Mg2ZnN2 (C2/m) / HISS / computed min. direct gap: 2.369 eV
YI3 (R-3), sheet, 1 layer / r2SCAN+D3(BJ) / computed min. direct gap: 3.470 eV
GaZn2PN4 (I-4) / HSE / computed min. direct gap: 4.413 eV / harmonic average of the effective mass of holes over crystal directions: 0.991 m_0
IrPS3Se (C2/m), ultrathin sheet, thickness of 2 layers / rVV10 / computed min. direct gap: 1.381 eV